Crystal & Space group & Method & net magnetization [Bohr magnetons per atom] \\
\hline
Ga4SnSb2Te & I-42m & DFT-HSE06 & 0.00 \\
MgZnPtO4 & Imma & DFT-r2SCAN & 0.00 \\
Ca2CoTaO6 & P21/m & r2SCAN+U & 0.00 \\
NiTeO4 & I41md & r2SCAN+U & 0.00 \\
CaLaCrMoO6 & Pc & DFT-r2SCAN & 0.10 \\
Ba3In3N5 & C2/c & DFT-r2SCAN & 0.00 \\
Zr3Ti2Si3 & P63/mcm & DFT-r2SCAN & 0.00 \\
YCoBC & P4/nmm & DFT-r2SCAN & 0.00 \\